Task: estimate the DFT-r2SCAN result for Mn2AsTe in P-6m2.
Answer: number of electrons in occupied 5s states per Te atom 1.8, occupied Te 5s band center relative to the Fermi level -11.88 eV, number of electrons in occupied 5p states per Te atom 4.8 and occupied Te 5p band center relative to the Fermi level -3.54 eV

Task: estimate the DFT-r2SCAN result for monoclinic RuZr₂Si₂ in C2/m.
Answer: number of electrons in occupied 4d states per Zr atom 3.1, occupied Zr 4d band center relative to the Fermi level -2.24 eV, number of electrons in occupied 4d states per Ru atom 7.5, occupied Ru 4d band center relative to the Fermi level -2.93 eV, number of electrons in occupied 3p states per Si atom 2.9 and occupied Si 3p band center relative to the Fermi level -3.55 eV

Q: What does DFT-r2SCAN give for monoclinic GaBa₂Si in P2₁/m?
A: The number of electrons in occupied 3p states per Si atom is 3.6 and the occupied Si 3p band center relative to the Fermi level is -1.71 eV.

Task: estimate the r2SCAN+rVV10 result for monoclinic UY₂Na₃Se₆ in C2/m.
Answer: number of electrons in occupied 4d states per Y atom 1.8, number of electrons in occupied 6d states per U atom 2.0, number of electrons in occupied 5f states per U atom 3.2, band center ε_5f − E_VBM of occupied U states -0.20 eV, number of electrons in occupied 4p states per Se atom 4.8 and band center ε_4p − E_VBM of occupied Se states -3.54 eV

Q: What does DFT-r2SCAN give for monoclinic Zr₂Sc₃ in C2/m?
A: The number of electrons in occupied 3d states per Sc atom is 1.8, the occupied Sc 3d band center relative to the Fermi level is -0.93 eV, the number of electrons in occupied 4d states per Zr atom is 3.2 and the occupied Zr 4d band center relative to the Fermi level is -1.28 eV.

Task: estimate the DFT-r2SCAN result for orthorhombic Zn₄As₂Se in Cmcm.
Answer: number of electrons in occupied 4p states per Se atom 5.1 and band center ε_4p − E_VBM of occupied Se states -3.33 eV

Q: What does DFT-r2SCAN give for BaCoPdSb2 in P4/nmm?
A: The number of electrons in occupied 5s states per Sb atom is 1.7, the occupied Sb 5s band center relative to the Fermi level is -9.57 eV, the number of electrons in occupied 5p states per Sb atom is 3.9 and the occupied Sb 5p band center relative to the Fermi level is -3.10 eV.

Q: What does r2SCAN+rVV10 give for rhombohedral Bi₈Se₉ in R3̄m?
A: The number of electrons in occupied 6s states per Bi atom is 1.9, the occupied Bi 6s band center relative to the Fermi level is -11.10 eV, the number of electrons in occupied 6p states per Bi atom is 2.5, the number of electrons in occupied 4p states per Se atom is 4.5 and the occupied Se 4p band center relative to the Fermi level is -3.29 eV.

Q: What does DFT-r2SCAN give for TiGa2Al in I4/mmm?
A: The number of electrons in occupied 3p states per Al atom is 1.9 and the occupied Al 3p band center relative to the Fermi level is -4.15 eV.

Q: What does DFT-r2SCAN give for Zr8Ga2C3N3 in P-3m1?
A: The number of electrons in occupied 4d states per Zr atom is 2.7, the occupied Zr 4d band center relative to the Fermi level is -3.21 eV, the number of electrons in occupied 4s states per Ga atom is 1.2, the occupied Ga 4s band center relative to the Fermi level is -5.96 eV, the number of electrons in occupied 4p states per Ga atom is 2.2 and the occupied Ga 4p band center relative to the Fermi level is -2.12 eV.

Q: What does DFT-r2SCAN give for cubic In₁₂PdLa₄ in Im3̄m?
A: The number of electrons in occupied 5d states per La atom is 2.4, the occupied La 5d band center relative to the Fermi level is -2.11 eV, the number of electrons in occupied 4f states per La atom is 0.1, the occupied La 4f band center relative to the Fermi level is -1.19 eV, the number of electrons in occupied 4d states per Pd atom is 9.3 and the occupied Pd 4d band center relative to the Fermi level is -3.35 eV.

Q: What does DFT-r2SCAN give for cubic Rh₇Hf₄Ge₆ in Im3̄m?
A: The number of electrons in occupied 5d states per Hf atom is 2.9, the occupied Hf 5d band center relative to the Fermi level is -3.44 eV, the number of electrons in occupied 4d states per Rh atom is 8.3, the occupied Rh 4d band center relative to the Fermi level is -3.49 eV, the number of electrons in occupied 4s states per Ge atom is 1.3 and the occupied Ge 4s band center relative to the Fermi level is -9.94 eV.

Q: What does r2SCAN+rVV10 give for monoclinic C₁₃H₁₈F₃NO₄ in P2₁?
A: The number of electrons in occupied 2p states per C atom is 2.6, the band center ε_2p − E_VBM of occupied C states is -4.91 eV, the number of electrons in occupied 1s states per H atom is 0.7, the band center ε_1s − E_VBM of occupied H states is -4.84 eV, the number of electrons in occupied 2p states per O atom is 4.6 and the band center ε_2p − E_VBM of occupied O states is -3.30 eV.

Task: estimate the DFT-r2SCAN result for rhombohedral RbBiS₂O₈ in R3̄.
Answer: number of electrons in occupied 3p states per S atom 1.2, band center ε_3p − E_VBM of occupied S states -6.08 eV, number of electrons in occupied 2p states per O atom 4.9 and band center ε_2p − E_VBM of occupied O states -2.91 eV

Q: What does DFT-r2SCAN give for tetragonal ordered CsSr₀.₅Ca₀.₅F₃ in P4/mmm?
A: The number of electrons in occupied 5p states per Cs atom is 5.9, the band center ε_5p − E_VBM of occupied Cs states is -4.66 eV, the number of electrons in occupied 2p states per F atom is 5.8 and the band center ε_2p − E_VBM of occupied F states is -0.61 eV.

Task: estimate the r2SCAN+rVV10 result for monoclinic C₁₄H₁₃NOS in P2₁.
Answer: number of electrons in occupied 2p states per N atom 3.5, band center ε_2p − E_VBM of occupied N states -3.08 eV, number of electrons in occupied 3p states per S atom 3.7 and band center ε_3p − E_VBM of occupied S states -3.05 eV